wurtzite AlN [P63mc], Be on Al's site next to S on N's site, charge 0, atom: Be with 3 N at 1.76 to 1.77 Å and 1 S at 2.12 Å, part of the defect by r2SCAN -> ground-state q_Bader(Be) 1.69 e
zirconium boride (ZrB2) [P6/mmm, hexagonal], vacancy-mediated migration of Be, on the Zr sublattice, in a pair with one Zr vacancy by r2SCAN -> net atomic charge of Be from Bader analysis, lowest-energy state 1.60 e, magnetic moment of Be in the lowest-energy state 0 μ_B, defect-induced volume change upon relaxation, lowest-energy state -6.0 Å3, shortest Be-B distance in the lowest-energy state 1.96 Å